Calculated properties

Q: What does HSE12s give for the (100) surface of Ti2BN [Cmcm] (4.7 Å film)?
A: The work function φ is 3.68 eV.

Task: estimate the r²SCAN result for the BaPd2Ga(11-20) surface [#166] (film thickness 6.6 Å).
Answer: work function φ 3.16 eV

Q: What does r²SCAN give for the Nb5Mo4Co(110) surface [#123] (film thickness 9.0 Å)?
A: The work function φ is 4.51 eV.

Task: estimate the v2-sregTM result for the MgSc2Sn2(100) surface [#127] (film thickness 7.4 Å).
Answer: work function φ 3.56 eV

Q: What does WC give for the Sc4Co2Au(0001) surface [#166] (film thickness 14.2 Å)?
A: The work function φ is 1.97 eV.

Q: What does HSE06 give for the (100) surface of Mg5Sb [Cmmm] (11.1 Å film)?
A: The work function φ is 3.67 eV.

Q: What does AM05 give for the Ti2Mo3Si4(010) surface [#14] (film thickness 13.2 Å)?
A: The work function φ is 3.75 eV.

Q: What does GGA-PBEsol give for the Ba2LaRhO6(110) surface [#225] (film thickness 9.0 Å)?
A: The work function φ is 4.15 eV.

Q: What does GGA-PBEsol give for the Mn2Fe3Al3(010) surface [#71] (film thickness 9.9 Å) (remark: doubtful)?
A: The work function φ is 4.95 eV.

Task: estimate the HSE06 result for the (101) surface of Zr4IrPt [P4/mcc] (8.4 Å film).
Answer: work function φ 3.64 eV

Q: What does WC give for the SrPtIn4(110) surface [#63] (film thickness 8.8 Å)?
A: The work function φ is 3.08 eV.

Q: What does HSE06 give for the Sc8AgGa2(110) surface [#12] (film thickness 8.9 Å)?
A: The work function φ is 3.26 eV.

Q: What does GGA-PBEsol give for the VMo2C2(11-20) surface [#166] (film thickness 8.9 Å)?
A: The work function φ is 4.18 eV.

Task: estimate the r²SCAN result for the La2NiAl4Ge2(101) surface [#139] (film thickness 4.1 Å).
Answer: work function φ 3.39 eV

Task: estimate the HSE03 result for the PuNiC2(010) surface [#38] (film thickness 4.5 Å).
Answer: work function φ 3.65 eV

Q: What does r²SCAN give for a (100)-oriented surface of calcium copper oxychloride (Ca2CuO2Cl2) [#139] (film thickness 3.8 Å) (remark: doubtful)?
A: The work function φ is 5.28 eV.

Q: What does r²SCAN give for the B2 uranium antimonide(110) surface (film thickness 7.8 Å)?
A: The work function φ is 3.83 eV.

Task: estimate the GGA-PBEsol result for the YAuCuSi2(100) surface [#119] (film thickness 6.1 Å).
Answer: work function φ 4.37 eV

Task: estimate the r²SCAN result for the Zr6PtPd(100) surface [#139] (film thickness 7.0 Å).
Answer: work function φ 3.85 eV

Task: estimate the GGA-PBEsol result for the Ti2TaAl9(100) surface [#12] (film thickness 20.5 Å).
Answer: work function φ 4.29 eV

Q: What does r²SCAN give for the (001) surface of Y3Se2S2 [C2/m] (6.8 Å film)?
A: The work function φ is 3.72 eV.

Task: estimate the GGA-PBEsol result for the AuCu2Zn(110) surface [#47] (film thickness 4.4 Å) (remark: doubtful).
Answer: work function φ 4.80 eV

Task: estimate the r²SCAN+SOC result for the (111) surface of Rh3Ga [Pm-3m] (8.8 Å film).
Answer: work function φ 4.94 eV

Q: What does r²SCAN give for the V4CrCo(110) surface [#123] (film thickness 6.1 Å) (remark: doubtful)?
A: The work function φ is 4.68 eV.